DFT results

RPBE at r2SCAN's lattice run on C (space group Fd-3m), Sn on C's site next to interstitial H, charge +1, nearly C3v symmetry, local vibrational mode: the 2nd highest of 2, a bend or wag of H across its bond to C, 2-fold degenerate finished: vibrational frequency in the harmonic approximation = 1512 cm^-1
HSE06 run on 3C-SiC (space group F-43m), Sc on Si's site, 3C polytype, charge 0, spin 1/2, about C3v symmetry, nucleus: C with 4 Si at 1.88 to 1.89 Å, 2.82 Å from the atom with the most spin, mean of 3 alike finished: isotropic ¹³C hyperfine coupling constant = 12.1 MHz, ¹³C anisotropic hyperfine parameter b (A∥ = a + 2b) = 6.67 MHz, Voronoi spin population of the atom = 0.059 electrons, s-projected spin magnetization within the atom's PAW sphere = 0.003 electrons, local p-channel spin population (PAW-sphere projection) = 0.035 electrons
DD-PBE0 on HSE06 geometries run on monoclinic HfO2 (space group P21/c), Lu on Hf's site next to Ta on Hf's site, charge +1, spin 1/2, about C1 symmetry, nucleus: Hf with 7 O at 2.06 to 2.18 Å, 2.16 Å from the atom with the most spin (remark: the isotropic part lacks core polarization) finished: ¹⁷⁷Hf Fermi contact hyperfine interaction = -16.4 MHz, ¹⁷⁷Hf dipolar HFC A_dip (A∥ = A_iso + 2A_dip) = -0.69 MHz
rev-vdW-DF2//r2SCAN+rVV10 run on a rearranged form of bare monoclinic ZrO2(001), after adsorbing 8.4 HBr per nm², 1.07 nm² cell (remark: a rebuilt layer, which a real surface needn't reach) finished: vacuum level shift relative to the unmodified surface, referenced to the electrostatic potential deep in the slab = 0.40 eV
HSE06 ΔSCF on r2SCAN+rVV10 geometries run on α-cristobalite SiO2(101) with 4.9 single silanols per nm², surface O atom (bonded to Si, and to Sb of the adsorbate; 0.4 Å below the adsorbate-free surface's top heavy atom) beside the adsorbed product of the step O-H* + SbBr3 → O-SbBr2* + HBr, coverage 0.61 per nm² (remark: its lab check passed, but had no case like this; the product may have lower forms; less sure, as electrons probably drifted into a level that the hole pulls down) finished: O 1s binding energy (referenced to the vacuum level of the adsorbate-free surface, calibrated to one measured line) = 536.99 eV, O 1s binding energy shift relative to the substrate peak = -0.96 eV
HSE06 run on O vacancy near the monoclinic-ZrO2(001)/amorphous-SiO2 interface, 2-coordinated site (all Si) in amorphous SiO2, 1.9 Å away from interface 2 (remark: one site in one model) finished: total spin moment in charge state 0 = 0.00 μB, smallest Si-Si interatomic distance across the vacant site (charge state 0) = 2.40 Å
HISS run on interstitial C near the interface between nitrided SiO2 and the polar faces of 4H-SiC, 0.4 Å into the 4H-SiC from interface 1, the Si face, (0001), of 4H-SiC against nitrided SiO2, bonded to 4 Si at charge +2, bonded to 4 Si at charge -2 (remark: one site in one model; the defect moves or rebonds away from this site; a charge may be bound only by the small cell; its depth differs with its charge; the same calculation in HSE06 missed its lab check) finished: effective correlation energy U_eff at charge state +1 = 0.73 eV
PBE0-D3(BJ)/SMD//B3LYP-D4 run on wet-etch reaction in which aqueous HF2⁻ breaks the Si-Si bond of silicon modeled as a Si(OH)3-SiH(SiH3)2 cluster, 3 additional explicit water molecules, 1 M etchant, associative mechanism (remark: this method missed its lab check; the change with temperature is unreliable) finished: base-10 logarithm of the per-bond Eyring rate in s⁻¹ at 80 °C and an etchant concentration of 1 mol L⁻¹ = 3.8
HSE06 run on cubic yttrium oxide, hydrogen-fluorine pair (H_i–F_O), charge -1, spin 1/2, about C1 symmetry, nucleus: O with 4 Y at 2.22 to 2.28 Å, 4.02 Å from the atom with the most spin finished: local p-channel spin population (PAW-sphere projection) = 0.014 electrons
r2SCAN molecular dynamics run on AlN(0001), with OH on three in four of the top Al atoms and H2O on the rest, recoil ejection of Al(OH) from the surface, kick along the outward normal to the group Al(OH) as a whole, which has 3 Al-N bonds to the surface and whose Al lies 2.28 Å below the highest atom, 1.00 nm² cell at 0 K, one trajectory after a recoil of 12.62 eV (remark: may be off, as the trajectory didn't conserve energy well) finished: surface-normal KE of Al(OH) at 7.32 fs = 11.04 eV, surface-normal KE of Al(OH) at 15.16 fs = 7.86 eV, surface-normal KE of Al(OH) at 24.03 fs = 4.82 eV, surface-normal KE of Al(OH) at 37.53 fs = 2.08 eV, surface-normal KE of Al(OH) at 58.53 fs = 1.00 eV, surface-normal KE of Al(OH) at 87.03 fs = 0.55 eV
r2SCAN run on niobium diboride (space group P6/mmm, #191), osmium diffusion by exchange with a vacancy, substituting for Nb, as a complex with a vacant Nb site finished: Bader charge of Os in the lowest-energy configuration = 0.08 e, magnetic moment of the osmium atom in the minimum-energy configuration = 0 μB, relaxation volume in the lowest-energy state = -4.9 Å3, minimum Os-B distance in the ground state = 2.15 Å
PBEsol run on GdScO3 with the perovskite structure, epitaxial (110) film, in-plane biaxial strain of -2%, orthorhombic Pnma (remark: not checked against measurements) finished: wavenumber of the lowest-lying optic mode at the Brillouin-zone centre (20-atom cell, no LO–TO splitting) = 80 cm^-1, highest zone-centre optical phonon frequency in the 20-atom cell without LO-TO splitting = 666 cm^-1
DD-RSH-CAM run on Zn4SeS3 (space group P-43m), C on S's site, an ordered alloy finished: (3+/2+) thermodynamic transition level above the valence band edge = 0.64 eV, (3+/2+) thermodynamic transition level below the conduction band edge = 3.07 eV, (2+/0) thermodynamic transition level above the valence band edge = 0.69 eV, (2+/0) thermodynamic transition level below the conduction band edge = 3.01 eV, (0/-) thermodynamic transition level above the valence band edge = 1.49 eV, (0/-) thermodynamic transition level below the conduction band edge = 2.22 eV
HSE06 on r2SCAN geometries run on amorphous Ga-Zn oxide (Ga:Zn = 5:1), O atom (bonded to 3 Ga and 1 Zn; 3.34 Å from the defect) at an O vacancy holding two H (charge 0; as two H on metals; the missing O was bonded to 3 Ga; nearest metals Ga at 1.7 Å, Ga at 1.9 Å, Ga at 2.1 Å, Zn at 2.9 Å and Ga at 3.0 Å) (remark: such values missed their lab check; a learned potential made the glass) finished: ¹⁷O quadrupolar coupling constant C_Q = 3.05 MHz
HSE06 run on Hf on Si's site near the interface of Hf0.5Zr0.5O2/SiO2 on Si(001), 0.1 Å into the amorphous Hf0.5Zr0.5O2 from interface 2, the first interface of SiO2 with Hf0.5Zr0.5O2, at a site bonded to 4 O, Fermi level at the VBM of Si, against hcp Hf and Si (remark: one site in one model; not converged with the cell's size; a hybrid's energy for a metal is a doubtful reference; not checked against measurements) finished: formation energy, charge state 0 = -1.91 eV, formation energy, charge state -1 = 0.34 eV
r2SCAN+rVV10 run on Hf(NEtMe)4 adsorbed on bare bixbyite In2O3(111), intact molecule, surface coverage 0.56 nm^-2 finished: shortest N(adsorbate)-In(surface) bond length = 2.31 Å, shortest Hf(adsorbate)-O(surface) bond length = 2.19 Å, largest Δd(Hf-N) on adsorption = 0.173 Å, largest Δd(C-N) on adsorption = 0.040 Å, largest Δd(C-H) on adsorption = -0.014 Å
r2SCAN run on amorphous Ga-Zn-O with Ga:Zn = 1:1, Ga atom (bonded to 4 O; 3.77 Å from the defect) at an O vacancy holding one H (charge +1; as H on metal; the missing O was bonded to 2 Ga and 1 Zn; nearest metals Ga at 1.8 Å, Ga at 1.9 Å, Zn at 2.6 Å, Zn at 2.9 Å and Ga at 3.3 Å) (remark: not checked against measurements; a learned potential made the glass; without the cell's charged background, about 0.2 eV higher per unit of positive charge; with the core hole its sign may differ) finished: initial-state Ga 1s core-level shift (CLS) from the mean Ga binding energy in the defect-free film = -0.28 eV, Ga 1s BE shift (initial state only, same atom, defective minus pristine) = -0.02 eV
ωB97X-D3(BJ) run on reactant adduct in the vapor-phase protolysis step Sc(CH3O)Br2 + CH3OH → Sc(CH3O)2Br + HBr, spin singlet finished: entropy relative to the separated reactants at 298 K and 1 bar = -144.6 J/(mol K), sum of Hirshfeld charges on the atoms of the first reactant = -0.28 e
LDA run on HfSSe/SnS2 heterobilayer (top/bottom) in AbC/BaC stacking, upper layer S-Hf-Se bottom to top, registry given bottom first, anions in caps, strained to a shared lattice constant a (remark: not checked against measurements) finished: ΔE vs. AbC AcB stacking = -19.93 meV per unit cell, vertical separation between the closest atomic planes of neighboring layers = 2.810 Å, potential step ΔV (upper minus lower vacuum) = -34.1 mV, interlayer shear mode frequency in the rigid-layer approximation = 18.4 cm^-1, ω_LBM (rigid layers) = 34.7 cm^-1
RPBE on r2SCAN geometries run on rhodium aluminide (space group Pm-3m, #221), nickel incorporated on the rhodium sublattice (Ni_Rh), Δμ_i ≤ 0 and vacancy E_f ≥ 0 as the only bounds on the rich limits, no limits from other compounds (remark: not checked against measurements) finished: solution energy of Ni under Rh-rich conditions, relative to bulk Ni = 0.92 eV, solution energy of Ni under Al-rich conditions, relative to bulk Ni = -0.67 eV
r2SCAN+rVV10//rev-vdW-DF2 run on reaction Ti(N(CH3)2)2Cl2(g) + 4 SiH4(g) → TiSi2(s) + 2 CH3NCH2(g) + 2 SiH3Cl(g) + 6 H2(g) (remark: this method missed its lab check, putting depositions too far uphill) finished: E_elec(products) − E_elec(reactants) = 3.05 eV, ΔG_rxn (200 °C, each gas at 1 bar) = -0.28 eV, ΔG_rxn (300 °C, each gas at 1 bar) = -0.87 eV, ΔG_rxn (400 °C, each gas at 1 bar) = -1.48 eV
PBE0-D3(BJ)/SMD//B3LYP-D4 with no outer waters run on aqueous conversion of [Co(C2H3O2)(OH)(H2O)4]⁺ (octahedral, singlet, ligand bound by 1 carboxyl O) to [Co(C2H3O2)(OH)(H2O)3]⁺ (octahedral, quintet, ligand bound by 2 carboxyl O), balanced by liquid water; ligand, in any protonation state: acetate (remark: not checked against measurements) finished: standard free energy change ΔG° at 25 °C = -21.3 kJ/mol
ωB97M-V/SMD//B3LYP-D4 with no outer waters run on aqueous [Te(C3H3O4)(OH)3], seesaw, singlet, ligand bound by 1 carboxyl O, protonated at carboxyl O; ligand, in any protonation state: malonate finished: Wiberg bond order between tellurium and the coordinated carboxyl oxygen = 0.26, minimum Te–OH Wiberg bond order = 0.72, maximum Te–OH Wiberg bond index = 0.81
r2SCAN+rVV10//rev-vdW-DF2 run on surface step TaI5* + H* → TaI4* + HI* on the Si-terminated TaSi2(10-12) surface carrying 13.8 preadsorbed H per nm², lateral cell area: 1.53 nm² (remark: the same calculation in rev-vdW-DF2 missed its lab check on clean surfaces' barriers; the surface itself rearranges; the layer rearranges into a higher form than its reference, and a lower one may exist; the clean surface was searched harder than the layer; only an estimate, as no saddle converged; it binds differently on the clean surface; the clean surface's value is doubtful) finished: TS energy shift, covered minus clean surface, gas-referenced = 1.26 eV